Simulation summary

AlCu2Co2 (R-3m) was studied in HSE06 (remark: doubtful: it includes the strain energy of another functional's geometry), where its formation energy equals 0.3 eV/atom.

Within PBEsol, Cs2NaScH6 (Fm-3m) is found to have a formation energy of -0.3 eV/atom.

Within HSE06, CaGe4O9 (C2) is found to have a formation energy of -2.0 eV/atom.

ordered Hf0.25Ti0.75Si (Pmc21) was studied in PET-OMat-S (machine-learned potential), where its formation energy equals -0.8 eV/atom.

Al3RhMg2 (P63/mmc) was studied in HSE06 (remark: doubtful: it includes the strain energy of another functional's geometry), where its formation energy equals -0.5 eV/atom.

Ni2Pd2Pt2Fe4CoMn (Pm) was studied in r²SCAN, where its formation energy equals -0.1 eV/atom.

Within HSE06, Zn3Ni2Hf2 (C2/m) (remark: doubtful: it includes the strain energy of another functional's geometry) is found to have a formation energy of -0.4 eV/atom.

Ag3Zr2 (P4/nmm) was studied in r²SCAN, where its formation energy equals -0.1 eV/atom.

Within vdW-DF3-opt1, CdNa4As2 (R-3m) (remark: doubtful: it includes the strain energy of another functional's geometry) is found to have a formation energy of -0.4 eV/atom.

Within PBEsol, BaSrSn2O4 (Pmm2) is found to have a formation energy of -2.0 eV/atom.

V3TiB4 (Cm) was studied in r²SCAN, where its formation energy equals -0.9 eV/atom.

MoHf2Ge2 (P4/mbm) was studied in PBEsol, where its formation energy equals -0.7 eV/atom.

ordered Hg0.5Zn0.5S0.5Se0.5 (P2221) was studied in r2SCAN+rVV10, where its formation energy equals -0.6 eV/atom.

Sn2LaLi (Cmcm) was studied in PBEsol, where its formation energy equals -0.7 eV/atom.

Zn7S3Te3Se (Cm) was studied in MACE-MPA-0 (machine-learned potential), where its formation energy equals -0.6 eV/atom.

An atomically thin sheet of ReWSe2S2 was studied in r²SCAN, where its formation energy equals -0.5 eV/atom.

Within r2SCAN+rVV10, B3Si (Imma) is found to have a formation energy of 0.0 eV/atom.

Ag3MgCa2 (P-3m1) was studied in BEEF-vdW (remark: doubtful: it includes the strain energy of another functional's geometry), where its formation energy equals -0.3 eV/atom.

Within r2SCAN+D3(BJ), SnAg2Te3 (Cmc21) is found to have a formation energy of -0.1 eV/atom.

Within r²SCAN, Pt4Lu3YLi4Ge4 (P-43m) is found to have a formation energy of -0.9 eV/atom.

Within rMS-RPBEl, Au4MgCa2Sr (R-3m) (remark: doubtful: it includes the strain energy of another functional's geometry) is found to have a formation energy of -0.7 eV/atom.

AlGa4N2As3 (R3m) was studied in PET-OMAD-S (machine-learned potential), where its formation energy equals -0.2 eV/atom.

Within r2SCAN-L, Pd2Ni2FeZr (Imm2) (remark: doubtful: it includes the strain energy of another functional's geometry) is found to have a formation energy of -0.2 eV/atom.

Within PBEsol+D3(BJ), TlKMg2Cs2Te4 (Cm) (remark: doubtful: it includes the strain energy of another functional's geometry) is found to have a formation energy of -0.8 eV/atom.